| Crystal | Symmetry | Theory | Bulk modulus [GPa] |
|---|---|---|---|
| Ca2V2O7 | C2/m, monoclinic | PBEsol | 78 |
| InGaS2 | P3m1 | PET-OMat-S+D3(BJ) (machine-learned potential) | 29 |